Computed values

r²SCAN + SOC predicts that Ge7Si25 (space group P1, no. 1) (remark: The undoped crystal's own electrons and holes change the coefficient by 10 μV/K or more up to 10¹⁸ per cm³ at 600 K and up to 10¹⁹ at 900 K, and the second set's often at heavier doping and lower temperature too. Those values hang on the gap, and on giving electrons and holes the same relaxation time. r2SCAN usually makes a gap too narrow. HSE06 gives these bands a gap of 1.03 eV) has an intrinsic Seebeck coefficient along the least conductive principal axis at 300 K of -413 uV/K and an intrinsic Seebeck coefficient along the least conductive principal axis at 900 K of -33 uV/K. r²SCAN+rVV10 predicts that ZnGaAlTeSe3 (space group P1, no. 1) has a per-axis rms displacement of Zn atoms from equilibrium at 298 K of 0.116 Å, a per-axis rms displacement of Ga atoms from equilibrium at 298 K of 0.105 Å, a per-axis rms displacement of Al atoms from equilibrium at 298 K of 0.101 Å, a per-axis rms displacement of Te atoms from equilibrium at 298 K of 0.100 Å and a per-axis rms displacement of Se atoms from equilibrium at 298 K of 0.102 Å. r2SCAN predicts that Rh3Ir2Zn (space group P4/mmm, no. 123) has an electric field gradient V_zz at Ir of -1.13 ×10²¹ V/m², an Ir quadrupolar asymmetry parameter η_Q of 0.00, an Ir NQCC (absolute value) of 22.3 MHz and a highest ν_NQR(Ir) of 11.1 MHz. r2SCAN predicts that MoFeRhPt (space group I-4m2, no. 119) has an electric field gradient V_zz at Rh of -0.09 ×10²¹ V/m², a Rh quadrupolar asymmetry parameter η_Q of 0.00, an electric field gradient V_zz at Pt of -0.41 ×10²¹ V/m² and a Pt quadrupolar asymmetry parameter η_Q of 0.00. r²SCAN with HSE06 band edges predicts that a Mg_Ga center in Sr2ScGaO5 (space group Ima2, no. 46) (in the growth that favours it most) has an E_form at the VBM (q = 0) of 1.25 eV. r²SCAN + SOC gives Ni2Ir (space group Cmcm, no. 63) an Ir orbital moment for magnetization along the b axis of 0.027 μB and an orbital moment per Ir atom (M ∥ c) of 0.078 μB. r2SCAN gives ZrAl3 in contact with InGaP2(110) an interfacial energy of 0.98 J m-2. r²SCAN + SOC gives Cr2GaN (space group P63/mmc, no. 194) an orbital moment per Cr atom (M ∥ c) of -0.017 μB and a μ_orb of Cr (spins ∥ a) of -0.015 μB. HSE06 gives a Mg_Ga center in CuZnGaSe3 (space group Cm, no. 8) an acceptor ionization energy (-/0) of 0.04 eV and an E_c − ε(-/0) of 1.15 eV. r²SCAN+rVV10 with HSE06 band edges gives Mn on Cd's site in Cd4Te3Se (space group R3m) (site 3a at 0 0 0.74, in the growth that favours it most) a midgap formation energy of 0.27 eV. r2SCAN gives Ir-193 Mossbauer data on ZrIrPtCu (space group Pmmm, no. 47) a ΔE_Q(Ir) of 3.16 mm/s, an electric field gradient V_zz at Ir of 18.9 ×10²¹ V/m² and an Ir quadrupolar asymmetry parameter η_Q of 0.72. r²SCAN + SOC predicts that Ta2Fe3Pt4 (space group C2/m) has a magnetocrystalline anisotropy K of 1.38 MJ/m³, a MCA energy of 0.38 meV per magnetic atom, a μ₀H_K of 4.7 T, a magnetic hardness parameter κ of 1.78 and an upper bound on (BH)_max of 108 kJ/m³. r²SCAN+rVV10 and r²SCAN gives SrLaAgSe2S (space group Cmcm, no. 63) a polaronic hole mass of 1.6 m0. r²SCAN+rVV10 shifted to the HSE06 gap predicts that C18H14F2N2Si (space group P-1, no. 2) has an Abbe's number of 6.5. r2SCAN gives Cu8O7 (space group I-4m2, no. 119) a per-axis rms displacement of Cu atoms from equilibrium at 298 K of 0.099 Å and a per-axis rms displacement of O atoms from equilibrium at 298 K of 0.102 Å. r²SCAN + SOC gives Ni3Cu (space group I4/mmm, no. 139) a magnetocrystalline anisotropy K of -0.32 MJ/m³ and a MCA energy of -0.029 meV per magnetic atom. r2SCAN predicts that lithium hexatitanate (Li2Ti6O13) (space group C2/m, no. 12) has a per-axis rms displacement of Li atoms from equilibrium at 0 K of 0.097 Å, a per-axis rms displacement of Ti atoms from equilibrium at 0 K of 0.039 Å and a per-axis rms displacement of O atoms from equilibrium at 0 K of 0.057 Å. r2SCAN predicts that Y2Ir3PtAl4 (space group P-4m2, no. 115) has an electric field gradient V_zz at Pt of 24.1 ×10²¹ V/m² and a Pt quadrupolar asymmetry parameter η_Q of 0.00. HSE06 + SOC gives GaN/InxAl1−xN (x = 0.3125) on GaN(10−10) (remark: the electron barrier from the first layer into the second missed its lab check) a theoretical band gap of In0.3125Al0.6875N of 3.229 eV. r²SCAN shifted to the HSE06 gap gives Ag5In2F12 (space group C2/m, no. 12) an index of refraction at 589 nm of 2.69. r2SCAN gives Y6In2N (space group Fm-3m, no. 225) a frequency-pressure slope of the highest phonon mode of 10.2 cm-1/GPa, a Grüneisen parameter γ_i of the highest-wavenumber mode of 1.67, a lowest mode gamma of vibrations at 50 cm-1 or higher of 0.7 and a bulk modulus of elasticity of 62 GPa. r2SCAN predicts that SrScRuO6 (space group P312, no. 149) has a root mean square atomic displacement (O, ∥ c, 298 K) of 0.118 Å and an O RMS displacement ⊥ c at 298 K of 0.108 Å. r2SCAN predicts that Ru5IrGa6 (space group Immm, no. 71) has an electric field gradient V_zz at Ir of -1.68 ×10²¹ V/m², an Ir quadrupolar asymmetry parameter η_Q of 0.84, an Ir NQCC (absolute value) of 33.2 MHz and a highest ν_NQR(Ir) of 18.4 MHz. r²SCAN + SOC predicts that NiRhPd (space group I4mm, no. 107) has an orbital moment per Rh atom (M ∥ c) of 0.063 μB, an orbital moment per Pd atom (M ∥ c) of 0.034 μB, a μ_orb of Rh (spins ∥ a) of 0.073 μB and a μ_orb of Pd (spins ∥ a) of 0.029 μB.